- (0 0 1) PdZrSb surface [Pnma, No. 62], 7.9 Å thick film: PBEsol work function 3.76 eV
- Zn2Mg2S3Te [P3m1, No. 156], neutral Zn_i center, supercell size: 32 atoms: HSE06 (remark: doubtful) calculated widest gap near the Fermi level 0.233 eV, net spin moment of the cell 0.000 μB, largest spin moment on one atom 0.000 μB
- MnCr2TaO8 [Cmmm], (100) surface, 9.5 Å film: r2SCAN+rVV10 (remark: not the ground state) density of states within about 0.2 eV of the Fermi level 0.260 states/eV per atom, spin polarisation near the Fermi level 100 %, largest spin moment on one atom 3.453 μB
- GaMnTiC [P-6m2, No. 187]: r2SCAN density of states within about 0.4 eV of the Fermi level 0.603 states/eV per atom, spin polarisation near the Fermi level 8.99 %, largest spin moment on one atom 2.298 μB
- (10-10) GaAu2Sr surface [P63/mmc, No. 194], 11.7 Å thick film: r2SCAN mean distance to the nearest neighbour 2.773 Å, distance between the film's outermost nuclei 10.15 Å, shortest distance between two atoms 2.612 Å
- AgPtMo5Nb [Pmm2, No. 25], neutral V_Mo center (site 3 of 3), supercell size: 32 atoms: r2SCAN density of states within about 0.4 eV of the Fermi level 0.919 states/eV per atom
- SiSbSe3 [R-3, No. 148]: r2SCAN+D3(BJ) volume 26.3 Å³/atom
- CdI2, Zn_Cd center in a sheet, substitution level 1/16: AM05 ionization potential 6.19 eV